First-principles data

Compound	System	Theory	Remark	Core-level Zn 2p3/2 binding energy (from the vacuum level of the adsorbate-free surface, calibrated to one measured line) [eV]
hydroxylated wz-ZnO(0001) (5.6 μ-OH nm⁻²)	surface Zn atom (bonded to 3 O, and to O of the adsorbate; 1.5 Å below the adsorbate-free surface's top heavy atom) beside the adsorbed product of the step O-Sn(iPr)(NMe2)2* + H2O → O-Sn(iPr)(NMe2)(OH)* + HNMe2 (earlier: Sn(iPr)(NMe2)3 binds at O-H and loses NMe2 as HNMe2), adsorbed at a surface density of 0.92 × 10¹⁴ per cm²	PBEsol ΔSCF on r²SCAN+rVV10 geometries	its lab check passed, but had no case like this; the slab has an unscreened polarization field; the slab's own field lowers the top's lines by roughly 0.2 eV against the substrate's; its calibration, in a metal, may not carry over; the product may have lower forms	1023.99